Computed values

MgGa2SnN4 (I-42m) by rev-vdW-DF2 -> enthalpy of formation -0.48 eV per atom